DFT results

crystal & case & theory & remark & ¹¹⁹Sn isotropic hyperfine parameter [MHz] & axial component b of the tin-119 hyperfine tensor (A∥ = A$_{iso}$ + 2b) [MHz] \\
\hline
tetragonal rutile SnO$_{2}$ & indium-on-tin substitution, charge 0, spin 1/2, about Cs symmetry, nucleus: Sn with 6 O at 2.04 to 2.07 Å, 4.74 Å from the atom with the most spin & DFT-HSE06 & the isotropic part lacks core polarization & 11.7 & 0.34 \\